DFT results

Compound & Space group & Case & Theory & Remark & Result \\
\hline
amorphous Ga-Zn oxide (Ga:Zn = 2:1) & - & O atom (bonded to 3 Ga; 2.62 Å from the defect) at an O vacancy holding one H (charge -1; as H on metal; the missing O was bonded to 3 Ga; nearest metals Ga at 1.2 Å, Ga at 1.8 Å, Ga at 2.8 Å, Ga at 2.9 Å and Zn at 3.5 Å) & r²SCAN & not checked against measurements; a learned potential made the glass; metals trap two of the electrons; without the cell's charged background, about 0.2 eV higher per unit of positive charge; with the core hole its sign may differ & O 1s XPS binding energy shift (initial-state approximation) referenced to the mean of all O sites in the defect-free film -0.12 eV; initial-state O 1s core-level binding energy shift relative to the same atom in the defect-free structure -0.33 eV \\
fluorinated β-Ga2O3(010), θ(F) = 11.6 nm⁻² & - & ligand transfer F* + CH3COCl → Cl* + CH3COF, which hands Cl to a top Ga atom (originally bonded to 3 F and 2 O), 1.37 nm² supercell & HSE06-D3(BJ)//r2SCAN+rVV10 & not checked against measurements; the surface is metastable, as it has a lower form & E_ads before reaction (negative = bound) -1.10 eV \\
In-Ga-Zn oxide (amorphous, 3:2:1 metal atomic ratio) & - & O atom (bonded to 2 In and 2 Ga at 1.87 to 2.43 Å), defect-free, melt-quenched sample 3 & LAK on r2SCAN geometries & such values missed their lab check; a learned potential made the glass & nuclear quadrupole coupling constant C_Q of ¹⁷O 2.53 MHz \\
the gas-phase dissociative ionization e⁻ + ScCp2H → ScCp2 + H⁺ + 2 e⁻ & - & - & PBE0-D3(BJ)//ωB97X-D3(BJ) & not checked against measurements & thermochemical threshold E_th(0 K) 16.36 eV \\
α-quartz SiO2(0001) with 9.7 F per nm², after replacing 2.8 O per nm² by 2 F each & - & 1.44 nm² supercell & r2SCAN+rVV10 & - & shift of the vacuum level from the unmodified surface, relative to the potential deep in the slab 0.04 eV \\
bare Au(111) & - & ordered monolayer of the amine C18H39N (R-NH2 → RNH2*, R = octadecyl), 3.92 molecules per nm², 2 per cell & optB88-vdW on rev-vdW-DF2 geometries & not checked against measurements; without the herringbone reconstruction; not every molecule is bonded to the surface & SAM formation energy per molecule vs the unfunctionalized surface and gas-phase precursor (negative if exothermic) -2.64 eV \\
clean (100) surface of copper & - & adsorbed atomic H, at a coverage of 0.99/nm² & r2SCAN on r2SCAN+rVV10 geometries & - & Φ (with adsorbate) 4.59 eV \\
rutile (titanium dioxide) & - & aluminum incorporated on the titanium sublattice complexed with an interstitial hydrogen atom, q = -1, S = 1/2, approximately C1 symmetry & r2SCAN on HSE06 geometries & - & summed spin population Σρ(Al) 0.00 electrons; summed spin population Σρ(H) 0.00 electrons; summed spin population Σρ(O) 0.01 electrons; summed spin population Σρ(Ti) 0.99 electrons \\
clean (111) surface of iridium & - & band of the C-C stretch of CH bonded to two C and Ir (mixed with the skeletal bend at Ir bonded to two C and 9 Ir; the 3rd highest in wavenumber of 3 such; one mode per cell) at the reacting site after the step RuCp2 → Ru(C5H5)* + C5H5*, 1.0 nm² surface cell & GGA-PBEsol & not checked against measurements; the product may have lower forms & IR intensity per cell with the field normal to the surface 0.9 km/mol \\
single N atom inserted into amorphous Ru37Ta37N26 & - & in one cell, at the highest saddle of the easiest endless path, with nearby atoms Ta 2.00, Ru 2.08, Ru 2.08, Ta 2.32, Ta 2.35 Å away, without zero-point energy & RPBE on rescaled r2SCAN geometries & not checked against measurements; exchange with the host's own atoms wasn't searched, and may be easier; for H in metallic glasses such barriers are mostly above the measured ones; a learned potential made the glass & activation energy Q_p for permeation from gaseous N2 on a per-atom basis 1.34 eV; diffusion energy barrier 2.11 eV \\
ZnTe & F-43m & Co on Zn's site, net spin 3 μB at charge 0 and 2 μB at charge -1 & r²SCAN & - & mass-weighted lattice relaxation ΔQ between the 0 and -1 charge states 2.77 amu^½ Å; largest atom displacement on changing charge state, 0/-1 0.14 Å \\
Mo(CO)6(ads) on surface-fluorinated wurtzite-structure ZnO(10-10) with 11.9 F per 100 Å² & - & non-dissociative adsorption, θ = 0.75 nm⁻² & r2SCAN+rVV10 & the surface is metastable, as it has a lower form & Bader net charge on the adsorbed molecule or its fragments 0.01 e; VL shift upon adsorption -0.32 eV \\